First-principles data

Formula & Case & Method & Remark & Result \\
\hline
H-covered Ge(001)-2×1 & reaction Si3H8(g) + H* → Si2H5* + SiH4(g) (exchange with a surface group; the molecule's Si atom gives one of its own H atoms to the leaving group, and takes the surface's) at a surface Ge atom, 2.56 nm² cell & transition-state theory on HSE06-D3(BJ)//r2SCAN+rVV10 & not checked against measurements & log10 of the rate of crossing the barrier in s⁻¹ (from the gas at 1 Torr, per free site, 300 °C) -9.1; log10 of the rate of crossing the barrier in s⁻¹ (from the gas at 1 Torr, per free site, 400 °C) -7.5; log10 of the rate of crossing the barrier in s⁻¹ (from the gas at 1 Torr, per free site, 500 °C) -6.3; log10 of the rate constant of crossing the barrier in s⁻¹ (from the adsorbed state, 300 °C) -2.8; log10 of the rate constant of crossing the barrier in s⁻¹ (from the adsorbed state, 400 °C) -0.4; log10 of the rate constant of crossing the barrier in s⁻¹ (from the adsorbed state, 500 °C) 1.4 \\
α-cristobalite SiO2(101) with a single-silanol surface concentration of 4.9 × 10¹⁴ cm⁻² & reaction O-SiHMe(OEt)* + H2O → O-SiHMe(OH)* + EtOH (co-reactant's ligand exchange; following O-H* + SiHMe(OEt)2 → O-SiHMe(OEt)* + EtOH; the grafted Si is bonded to one O of the surface), simulation box cross-sectional area: 1.63 nm2 & transition-state theory on HSE06-D3(BJ)//r2SCAN+rVV10 with a CCSD(T) cluster correction & r2SCAN+rVV10 missed its lab check on barriers; a higher saddle may lie on the way & log10 of the rate of crossing the barrier in s⁻¹ (from the gas at 1 Torr, per free site, 100 °C) -8.3; log10 of the rate of crossing the barrier in s⁻¹ (from the gas at 1 Torr, per free site, 200 °C) -6.5; log10 of the rate of crossing the barrier in s⁻¹ (from the gas at 1 Torr, per free site, 300 °C) -5.3; log10 of the rate of crossing the barrier in s⁻¹ (from the gas at 1 Torr, per free site, 400 °C) -4.5; log10 of the rate constant of crossing the barrier in s⁻¹ (from the adsorbed state, 100 °C) -6.3; log10 of the rate constant of crossing the barrier in s⁻¹ (from the adsorbed state, 200 °C) -2.6 \\
β-Si3N4(10-10) with 4.5 NH2 and 4.5 NH per nm² & etch step (*N)2Si(OH)2 + H2O(g) → (*N)Si(OH)3 + *NH (H2O breaking the Si-N back bond, with a neighbouring group of the surface as the proton's relay; once the site has reacted with 1 H2O), 1.32 nm² cell & transition-state theory on HSE06-D3(BJ)//r2SCAN+rVV10 with a ωB97M-V cluster correction & r2SCAN+rVV10 missed its lab check on barriers & log10 of the rate of crossing the barrier in s⁻¹ (from the gas at 1 Torr, per free site, 25 °C) -20.9; log10 of the rate of crossing the barrier in s⁻¹ (from the gas at 1 Torr, per free site, 250 °C) -10.9; log10 of the rate of crossing the barrier in s⁻¹ (from the gas at 1 Torr, per free site, 600 °C) -5.5; log10 of the rate constant of crossing the barrier in s⁻¹ (from the adsorbed state, 25 °C) -20.1; log10 of the rate constant of crossing the barrier in s⁻¹ (from the adsorbed state, 250 °C) -6.2; log10 of the rate constant of crossing the barrier in s⁻¹ (from the adsorbed state, 600 °C) 1.2 \\
Si(111), with one OH on each top Si atom & reaction O-H* + AlMe3 → O-AlMe2* + CH4 (first ligand exchange), 1.15 nm² cell & transition-state theory on HSE06-D3(BJ)//r2SCAN+rVV10 & r2SCAN+rVV10 missed its lab check on barriers & log10 of the rate of crossing the barrier in s⁻¹ (from the gas at 1 Torr, per free site, 400 °C) 4.2; log10 of the rate constant of crossing the barrier in s⁻¹ (from the adsorbed state, 100 °C) 7.8; log10 of the rate constant of crossing the barrier in s⁻¹ (from the adsorbed state, 200 °C) 8.8; log10 of the rate constant of crossing the barrier in s⁻¹ (from the adsorbed state, 300 °C) 9.5; log10 of the rate constant of crossing the barrier in s⁻¹ (from the adsorbed state, 400 °C) 10.0 \\
bare amorphous HfO2 & etch step NF3(g) → 2 F (each on 1 Hf) + NF (on 1 O), with the surface's Hf-O parted (NF3 breaking its N-F bond), 1.19 nm² cell & transition-state theory on HSE06-D3(BJ)//r2SCAN+rVV10 & not checked against measurements; one patch of a glass that a learned potential made & log10 of the rate of crossing the barrier in s⁻¹ (from the gas at 1 Torr, per free site, 25 °C) 2.6; log10 of the rate of crossing the barrier in s⁻¹ (from the gas at 1 Torr, per free site, 250 °C) 2.2; log10 of the rate of crossing the barrier in s⁻¹ (from the gas at 1 Torr, per free site, 600 °C) 2.1; log10 of the rate constant of crossing the barrier in s⁻¹ (from the adsorbed state, 25 °C) 6.8; log10 of the rate constant of crossing the barrier in s⁻¹ (from the adsorbed state, 250 °C) 9.3; log10 of the rate constant of crossing the barrier in s⁻¹ (from the adsorbed state, 600 °C) 10.6 \\